Computed values

crystal & symmetry & case & method & result \\
\hline
Mn2FeNi & Pmm2 & at 2 gigapascals & AM05 & near-Fermi-level density of states (DOS, window half-width ≈ 0.2 eV) 1.156 states/eV per atom; average Fermi velocity 2.190 10⁵ m/s \\
SrCuGa3 & I4mm & - & r²SCAN & near-Fermi-level density of states (DOS, window half-width ≈ 0.2 eV) 0.326 states/eV per atom; directionally averaged bare plasma frequency 6.238 eV; intraband plasma energy for polarisation parallel to the basal plane 6.541 eV; bare c-axis plasma frequency ω_p,c 5.583 eV; direction-averaged ρλ 12.09 10⁻¹⁶ Ω m²; resistivity–mean free path product in the basal plane 10.82 10⁻¹⁶ Ω m² \\
Pt6InGe & I-42m & - & rev-vdW-DF2 & near-Fermi-level density of states (DOS, window half-width ≈ 0.2 eV) 0.511 states/eV per atom \\
Mg2NbPd3 & P4/mmm & - & N12 & near-Fermi-level density of states (DOS, window half-width ≈ 0.2 eV) 0.415 states/eV per atom; Voigt–Reuss–Hill shear modulus 56.96 GPa; modulus of elasticity (Hill average) 148.3 GPa; C11 216.8 GPa; C12 68.26 GPa; C13 100.3 GPa \\
La2AuSi3 & P-6m2 & - & WC & near-Fermi-level density of states (DOS, window half-width ≈ 0.2 eV) 0.583 states/eV per atom \\
Cu5As & Cmmm & in the Fe5As lattice & rMS-RPBEl & near-Fermi-level density of states (DOS, window half-width ≈ 0.2 eV) 0.271 states/eV per atom \\
Sc5SbP4 & Immm & - & r²SCAN & near-Fermi-level density of states (DOS, window half-width ≈ 0.2 eV) 0.134 states/eV per atom \\
Hf5Mg & P4/mmm & - & PBEsol & near-Fermi-level density of states (DOS, window half-width ≈ 0.2 eV) 1.080 states/eV per atom; Voigt–Reuss–Hill shear modulus 41.74 GPa; modulus of elasticity (Hill average) 107.1 GPa; C11 174.4 GPa; C12 33.77 GPa; C13 67.99 GPa \\
BaScZn2Ge2 & P-3m1 & - & AM05 & near-Fermi-level density of states (DOS, window half-width ≈ 0.2 eV) 0.443 states/eV per atom \\
PtCuAl2 & P-6m2 & - & r2SCAN+rVV10 & near-Fermi-level density of states (DOS, window half-width ≈ 0.2 eV) 0.312 states/eV per atom; directionally averaged bare plasma frequency 6.339 eV; intraband plasma energy for polarisation parallel to the basal plane 5.490 eV; bare c-axis plasma frequency ω_p,c 7.763 eV; direction-averaged ρλ 11.48 10⁻¹⁶ Ω m²; resistivity–mean free path product in the basal plane 12.41 10⁻¹⁶ Ω m² \\
Pt2NiGa & P4/mmm & - & PBEsol+SOC & near-Fermi-level density of states (DOS, window half-width ≈ 0.2 eV) 0.886 states/eV per atom; maximum local spin moment 0.025 μB \\
BaLaAg2Sb2 & P-3m1 & on the lattice of BaLaPd2Sb2 & PBEsol & near-Fermi-level density of states (DOS, window half-width ≈ 0.2 eV) 0.579 states/eV per atom; directionally averaged bare plasma frequency 2.222 eV; intraband plasma energy for polarisation parallel to the basal plane 2.687 eV; direction-averaged ρλ 32.36 10⁻¹⁶ Ω m²; resistivity–mean free path product in the basal plane 22.45 10⁻¹⁶ Ω m² \\
PdIn3Zn4 & P4/mmm & - & HISS & near-Fermi-level density of states (DOS, window half-width ≈ 0.2 eV) 0.227 states/eV per atom \\
CaScZn4 & Pmmm & +2% biaxial strain in the (001) plane & vdW-DF2 & near-Fermi-level density of states (DOS, window half-width ≈ 0.2 eV) 0.734 states/eV per atom; energy difference ΔE with respect to the unstrained lattice 5.185 meV per atom; average of the two in-plane principal stresses (tension taken as positive) 2.009 GPa \\
BaMg2Cu2 & I4/mmm & - & r2SCAN+SOC & near-Fermi-level density of states (DOS, window half-width ≈ 0.2 eV) 0.523 states/eV per atom \\
LaIrPt & Imma & - & HSE06 & near-Fermi-level density of states (DOS, window half-width ≈ 0.2 eV) 0.530 states/eV per atom \\
Ta2Ti2GeSi & P4mm & - & LDA & near-Fermi-level density of states (DOS, window half-width ≈ 0.2 eV) 0.555 states/eV per atom \\
Zr3SiS & Cmcm & - & HSE06 & near-Fermi-level density of states (DOS, window half-width ≈ 0.2 eV) 0.294 states/eV per atom \\
Pd2Si3 & P6_3/mmc & +2.4% [0001] uniaxial strain, lateral dimensions fixed & LDA & near-Fermi-level density of states (DOS, window half-width ≈ 0.2 eV) 0.293 states/eV per atom; energy difference ΔE with respect to the unstrained lattice 7.460 meV per atom; applied uniaxial stress (σ > 0 for tension) 6.381 GPa \\
Ag2Cu2InSn & I4mm & - & PBEsol & near-Fermi-level density of states (DOS, window half-width ≈ 0.2 eV) 0.347 states/eV per atom; Voigt–Reuss–Hill shear modulus 14.43 GPa; modulus of elasticity (Hill average) 41.18 GPa; C11 114.4 GPa; C12 74.08 GPa; C13 78.75 GPa \\
hexagonal Pd2Ge & P-62m & +3% biaxial strain in the (0001) plane, other dimensions held & SOGGA11 & near-Fermi-level density of states (DOS, window half-width ≈ 0.2 eV) 0.276 states/eV per atom; energy difference ΔE with respect to the unstrained lattice 25.09 meV per atom; average of the two in-plane principal stresses (tension taken as positive) 8.379 GPa \\
Fe3In & Pm-3m & - & optB86b-vdW & near-Fermi-level density of states (DOS, window half-width ≈ 0.2 eV) 0.514 states/eV per atom; average Fermi velocity 3.108 10⁵ m/s; degree of spin polarisation around E_F -57.05 %; maximum local spin moment 2.374 μB \\
SnGe2 & P-3m1 & +1% equibiaxial strain in (0001) & LDA & near-Fermi-level density of states (DOS, window half-width ≈ 0.2 eV) 0.046 states/eV per atom; energy difference ΔE with respect to the unstrained lattice 2.234 meV per atom; average of the two in-plane principal stresses (tension taken as positive) 1.354 GPa \\
Hg4SSeTe2 & R-3m & at 1.5 gigapascals & r²SCAN & near-Fermi-level density of states (DOS, window half-width ≈ 0.2 eV) 0.535 states/eV per atom \\
CaInSe2 & P4/mmm & - & SG4 & near-Fermi-level density of states (DOS, window half-width ≈ 0.2 eV) 0.279 states/eV per atom; average Fermi velocity 7.496 10⁵ m/s \\
LaPt3Al2 & P6/mmm & +4.5% shear deformation between [0001] and [11-20] & r²SCAN & near-Fermi-level density of states (DOS, window half-width ≈ 0.2 eV) 0.306 states/eV per atom; energy difference ΔE with respect to the unstrained lattice 8.141 meV per atom; σ_shear 3.192 GPa \\
Ti6Al2C & P-62m & - & HSE06 & near-Fermi-level density of states (DOS, window half-width ≈ 0.2 eV) 0.410 states/eV per atom \\
Sn2Si3C4Ge & R3m & at 1.5 GPa & HSE06 & near-Fermi-level density of states (DOS, window half-width ≈ 0.2 eV) 0.083 states/eV per atom \\
Ba2PdLi & R3m & - & PBEsol & near-Fermi-level density of states (DOS, window half-width ≈ 0.2 eV) 0.984 states/eV per atom; average Fermi velocity 2.660 10⁵ m/s \\
La2InGa3Al4 & Amm2 & -1.6% uniaxial strain along [001] & PBEsol+SOC & near-Fermi-level density of states (DOS, window half-width ≈ 0.2 eV) 0.517 states/eV per atom \\
Os3Al & Fm-3m & - & LDA & near-Fermi-level density of states (DOS, window half-width ≈ 0.2 eV) 1.076 states/eV per atom; average Fermi velocity 2.546 10⁵ m/s \\
Ti4PSb3 & Cmmm & - & PBEsol+SOC & near-Fermi-level density of states (DOS, window half-width ≈ 0.2 eV) 0.586 states/eV per atom \\